Formula; System; Method; Remark; Result
bare bixbyite In2O3(111); -; r2SCAN+rVV10; a thin slab's edges, which may be those of its other face; "E_VBM vs. vacuum level -6.50 eV; conduction band edge position with respect to the vacuum level -5.09 eV"
amorphous InGaZnO4; "O atom (neighbours Ga at 1.77 Å (which has 4 O), Ga at 1.85 Å (4 O), Zn at 2.01 Å (4 O); 3.07 Å from the defect) at an O vacancy holding one H (charge +1; as H on metal; the missing O was bonded to 2 Ga and 1 Zn; nearest metals Ga at 1.8 Å, Zn at 1.8 Å, Ga at 2.9 Å, Zn at 3.8 Å and Ga at 3.9 Å)"; HSE06 on r2SCAN geometries; "such values missed their lab check; a learned potential made the glass"; "¹⁷O C_Q 5.20 MHz; quadrupole asymmetry parameter η 0.39"
amorphous SiO2 surface bearing 4.1 OH groups per nm²; "reaction O-SiMe(OMe)2* + H2O → O-SiMe(OH)(OMe)* + MeOH (co-reactant's ligand exchange; following O-H* + SiMe(OMe)3 → O-SiMe(OMe)2* + MeOH; the grafted Si is bonded to one O of the surface), surface supercell of 1.45 nm²"; RPBE//r2SCAN+rVV10; "r2SCAN+rVV10 missed its lab check on barriers; one patch of a glass that a learned potential made"; "energy barrier measured from the adsorbed state 1.33 eV; ETS relative to separated reactants 1.25 eV; activation energy of the reverse reaction starting from the adsorbed products 1.10 eV"
O-transfer step from adsorbed MoOBr3 to the Mo(111) surface, MoOBr3* → MoBr3* + O*; -; harmonic transition-state theory on r2SCAN+rVV10//rev-vdW-DF2; "the same calculation in rev-vdW-DF2 missed its lab check on barriers; only an estimate, as no saddle converged; further bonds break past the saddle"; "log10(kf/s⁻¹) at 200 °C 12.2; log10(kf/s⁻¹) at 300 °C 12.3; log10(kf/s⁻¹) at 400 °C 12.3; base-10 logarithm of the per-site reverse rate constant in s⁻¹ at 300 °C and unit coverages -3.5"
m-HfO2; B_{i} center, charge -1, C1 symmetry, local vibrational mode: the only one, mainly a stretch of O-B; HSE06 at r2SCAN's lattice; its lab check passed, but had no case like this; harm. freq. 1103 cm⁻¹
otherwise clean Si(001)-2×1; "reaction PH2* → PH* + H* (decomposition of an adsorbed fragment; the group's H moves to a surface Si atom that is three or more bonds from its site, and its P atom bonds to a surface Si atom that is bonded to its site) at neighbouring atoms of two dimers in one row (Si-PH2 and Si-H), 2.36 nm² cell"; r2SCAN+rVV10; "not checked against measurements; a state with two lone dangling bonds may have a lower, spin-polarized form; the reference surface isn't in its lowest form"; reaction energy (ΔE_rxn) -1.15 eV
amorphous In-Zn oxide (In:Zn = 5:1); "In atom (bonded to 5 O; 2.68 Å from the defect) at interstitial H (charge -1; as a hydroxyl; nearest metals In at 2.7 Å, In at 2.8 Å, In at 2.8 Å, In at 2.8 Å and In at 2.9 Å)"; HSE06 on r2SCAN geometries; "such values missed their lab check, which had only other elements; a learned potential made the glass; metals trap two of the electrons, and in HSE06 such forms are almost never as stable as charge +1; includes a lasting rearrangement of the glass"; ¹¹⁵In C_Q 167 MHz
reaction TiHCpCl2* → TiCpCl2* + H* on Al-terminated Al3Ti(110); -; optB88-vdW//rev-vdW-DF2; this method puts whole depositions too far uphill; energy change of the surface reaction, each species adsorbed on its own 0.11 eV
clean AlN(10-10) surface; "F atom (bonded to W; F-W 1.87 Å) of intact adsorbed WF6, 1.08 nm⁻² coverage"; r2SCAN+rVV10; "partly dissociated, with a bond stretched by over 18%; at best metastable, as a reacted form is lower"; height above the topmost non-hydrogen atom of the adsorbate-free surface 3.6 Å
free pair of neutral iodine and thallium atoms; lowest electronic state found, relative to the separated-atom limit; scalar-relativistic LDA; "not checked against measurements; lacks spin-orbit coupling, which matters here"; "E_int at R = 1.2 Å 150.7 eV; E_int at R = 1.3 Å 98.25 eV; E_int at R = 1.4 Å 64.49 eV; E_int at R = 1.5 Å 42.32 eV; E_int at R = 1.6 Å 27.48 eV; E_int at R = 1.8 Å 10.46 eV"
NH2/NH-terminated β-Si3N4(0001) (6.0 NH2 nm⁻², 6.0 NH nm⁻²); "band of the Mo-N stretch of N bonded to Mo and Si (mixed with the twist of NH2 bonded to two Si; one mode per cell) at the reacting site before the step N-MoCl4* + NH3 → N-MoCl3(NH2)* + HCl (earlier: MoCl5 binds at N-H and loses Cl as HCl; one surface proton had also moved), simulation cell of 1.5 nm²"; DFT-PBEsol; such values missed their lab check in r2SCAN+rVV10; harm. freq. 1055 cm⁻¹
Si2H6 on O-precovered Ru(0001) (11.8 O/nm²); A = 1.02 nm²; RPBE//rev-vdW-DF2; "the same calculation in rev-vdW-DF2 missed its lab check on clean surfaces; it may split as it lands"; adsorbate binding energy (negative = attractive) 0.40 eV
H interstitial near the amorphous HfO2/amorphous InGaZnO4 interface; 1.0 Å inside a-InGaZnO4 from interface 2, coordinated by 1 O (q = +1) or by 1 Hf and 1 In (q = -1); TASK; "one site in one model; shallow levels aren't counted"; stable defect charge from VBM to CBM of amorphous InGaZnO4 1 e
alpha-Al2O3; Ru_{Al} center, M_tot = 2 μ_B at q = +1, M_tot = 1 μ_B at q = 0; HISS; such values missed their lab check; "vertical emission energy for radiative electron capture at charge state +1 5.22 eV; vertical photoionization energy for electron emission from charge state 0 7.39 eV; vertical PL energy, valence band hole captured by the defect at q = 0 2.05 eV; vertical photoionization energy for hole emission from charge state +1 4.23 eV"
slab of orthorhombic Hf0.5Zr0.5O2 between the (001) faces of two tungsten electrodes; "O atom (bonded to 2 Hf at 2.03 to 2.08 Å and 1 W at 2.04 Å; 2.1 Å into the orthorhombic Hf0.5Zr0.5O2 from the electrode's outer plane that the polarization points towards) in a stack"; r2SCAN ΔSCF; "atoms' shifts narrowly missed their lab check; one small model of the interface; the oxide's binding energies are probably too high"; O 1s binding energy relative to the Fermi level, calibrated to one measured line 530.93 eV
free-standing (001) slab of polar orthorhombic (Pca21) Hf0.5Zr0.5O2 with 6 cation layers; polar axis along c, alternating Hf/Zr layers, substitution of 2 F for one O, 2 per face per 26 Å² cell, face polarity labels taken from the as-cut slab; r2SCAN+rVV10; "not checked against measurements; the film left that phase as it relaxed, and what it became depends on the search; rough, as the bare film leaves this phase"; total-energy change per oxygen atom of the bare film replaced by 2 F, with uptake of HF and release of H2O (exothermic if negative) -2.754 eV